{"formula": "low-density amorphous InGaZnO₄ (4.75 g/cm³)", "case": "Zn atom (bonded to 4 O; 2.97 Å from the defect) at interstitial H (charge +1; as a hydroxyl; nearest metals Ga at 2.6 Å, In at 2.8 Å, Ga at 2.9 Å, Zn at 3.0 Å and Zn at 3.4 Å)", "xc": "HSE06 on r2SCAN geometries", "remark": "such values missed their lab check; a learned potential made the glass", "electric quadrupole interaction constant C_Q(⁶⁷Zn) [MHz]": 33.1}
{"formula": "cubic diamond (carbon)", "case": "interstitial P atom", "xc": "DD-RSH-CAM", "remark": "a lower state may be missing; a charge may not be stable; a further charge may be stable; this method missed its lab check", "highest stable charge q [e]": 1}
{"formula": "breakdown of OCCHCO already adsorbed on ruthenium (101̄1) into CHCO* and CO*", "xc": "rev-vdW-DF2", "remark": "this method missed its lab check", "reaction barrier measured from the adsorbed reactant [eV]": 0.94}
{"formula": "nitrided SiO₂ layer on (001)-oriented Si", "case": "Si atom (bonded to 4 O at 1.60 to 1.62 Å; 5.7 Å into the amorphous SiO2 from the interface) in a stack", "xc": "HSE06 ΔSCF", "remark": "atoms' shifts narrowly missed their lab check; one small model of the interface; the frozen core made Si's shifts 12% too large in test molecules; includes this model's interface dipole", "Si 2p XPS peak shift towards higher binding energy from the average position inside the elemental silicon [eV]": 4.12}